DFT results

vdW-DF2 predicts that TiHf3N4 (P4/mmm) has a DOS within ~0.4 eV of EF of 0.409 states/eV per atom.

r2SCAN+rVV10 gives CrSb3SeS7 (R3m) a DOS within ~0.4 eV of EF of 0.283 states/eV per atom, a spin polarization near EF of -6.28 %, a largest single-site spin moment (m_max) of 2.746 μ_B and a mixing enthalpy with respect to R-3m CrSb3S8 and R-3m CrSb3Se8 of 0.522 meV/atom.

mBEEF predicts that a neutral vacancy on the Sn sublattice in SnGa2Au5La (P4/mmm) (36-atom supercell) has a DOS within ~0.4 eV of EF of 0.368 states/eV per atom.

SCAN+rVV10 gives a Hf-on-Ti substitution (site 2 of 2) in Ru2TaTi (Cmmm) (site fraction 1/6) a DOS within ~0.4 eV of EF of 0.998 states/eV per atom.

r2SCAN+rVV10 predicts that a neutral vacancy on the O sublattice (2-fold site) in Nb2Ta2SrO6 (P4/mmm) (33-atom supercell) has a DOS within ~0.4 eV of EF of 0.260 states/eV per atom.

r²SCAN gives a neutral Rh-on-Si antisite in Sr2RuRhSi2 (P-4m2) (24-atom cell) a DOS within ~0.4 eV of EF of 0.492 states/eV per atom.

LDA gives a Si-on-Ge substitution in FeMnGe (Pnma) (x_Si = 25%) a DOS within ~0.4 eV of EF of 0.546 states/eV per atom, a spin polarization near EF of -49.86 %, a net spin magnetization integrated over the cell of 19.56 μ_B and a largest single-site spin moment (m_max) of 3.127 μ_B.

HSE gives Zn substituting for Cu (site 1 of 3) in MgCu9Sn2 (R-3m) (11.1% Zn) a DOS within ~0.4 eV of EF of 0.251 states/eV per atom.

HSE12 gives La3MgO (Pm-3m) a DOS within ~0.4 eV of EF of 0.647 states/eV per atom.

LDA gives an As-on-Al substitution in perovskite AlTi3C (x_As = 25%) a DOS within ~0.4 eV of EF of 0.711 states/eV per atom.

GGA-PBEsol predicts that FeAl6Ge2 (P31m) (remark: doubtful) has a DOS within ~0.4 eV of EF of 0.304 states/eV per atom.

HSE predicts that a Lu-on-Sc substitution in Au2RhSc (P4/mmm) (site fraction 1/8) has a DOS within ~0.4 eV of EF of 0.137 states/eV per atom.

HSE predicts that a neutral Au-on-Ca antisite in GaAuCa2 (P4/mmm) (32-atom supercell) has a DOS within ~0.4 eV of EF of 0.428 states/eV per atom.

r2SCAN+SOC gives Se substituting for Bi (site 3 of 3) in Y4SbBi3 (P2/c) (1 in 12) (remark: doubtful) a DOS within ~0.4 eV of EF of 0.187 states/eV per atom.

LDA predicts that GaCu3La2Ge4 (P-4m2) has a DOS within ~0.4 eV of EF of 0.268 states/eV per atom.

r2SCAN+rVV10 predicts that a neutral vacancy on the Li sublattice in Ta4BaLi3O12 (Im-3) (40-atom supercell) (remark: doubtful: the average over energy may be far from the value at the Fermi level itself, and can even change the other way) has a DOS within ~0.4 eV of EF of 0.106 states/eV per atom.

r2SCAN+SOC gives the neutral Ar interstitial in Cu2SiSe3 (Imm2) (30-atom supercell) a DOS within ~0.4 eV of EF of 0.106 states/eV per atom.

rVV10 gives C substituting for S in 1T-NbS2 (P-3m1) (5.56% C) a DOS within ~0.4 eV of EF of 0.514 states/eV per atom.

r2SCAN+SOC gives a Cd-on-In substitution in InBa5Si2 (Fmmm) (site fraction 1/4) a DOS within ~0.4 eV of EF of 0.804 states/eV per atom.

r²SCAN predicts that GaCu2AuSc4 (R-3m) has a DOS within ~0.4 eV of EF of 0.657 states/eV per atom.

r²SCAN gives B substituting for N in CaNiN (P42/mmc) (1 in 8) a DOS within ~0.4 eV of EF of 0.401 states/eV per atom.

HSE gives Au6GeBi2 (P-3) a DOS within ~0.4 eV of EF of 0.278 states/eV per atom.

GGA-PBEsol predicts that dhcp Al has a DOS within ~0.4 eV of EF of 0.394 states/eV per atom.

HSE predicts that Co3Ru6Mo (P3m1) has a DOS within ~0.4 eV of EF of 0.601 states/eV per atom, a spin polarization near EF of -9.46 % and a largest single-site spin moment (m_max) of 2.310 μ_B.

TASK predicts that a Sc-on-Ir substitution (13-fold site) in Ir3Si (I4/mcm) (site fraction 1/24) has a DOS within ~0.4 eV of EF of 0.517 states/eV per atom.

r²SCAN predicts that Cd substituting for Au in δ-AuSn (P63/mmc) (1 in 16) (remark: doubtful) has a DOS within ~0.4 eV of EF of 0.325 states/eV per atom.

mBEEF gives CoCa2C2N2 (Ibam) a DOS within ~0.4 eV of EF of 0.265 states/eV per atom.

HSE predicts that Sn substituting for Si in YAu2Si2 (I4/mmm) (1 in 10) has a DOS within ~0.4 eV of EF of 0.202 states/eV per atom.

r²SCAN gives a neutral vacancy on the O sublattice in GaIrBaO6 (P312) (27-atom supercell) a DOS within ~0.4 eV of EF of 0.462 states/eV per atom.

r²SCAN gives SnAg (P6_3/mmc) a DOS within ~0.4 eV of EF of 0.348 states/eV per atom.

r²SCAN predicts that Co5Fe9Mn2 (P4/mmm) has a DOS within ~0.4 eV of EF of 0.508 states/eV per atom, a spin polarization near EF of -38.02 % and a largest single-site spin moment (m_max) of 3.232 μ_B.

GGA-PBEsol predicts that a Sn-on-Sb substitution in Al3Ti10Sb3 (P-62m) (site fraction 1/6) has a DOS within ~0.4 eV of EF of 0.873 states/eV per atom.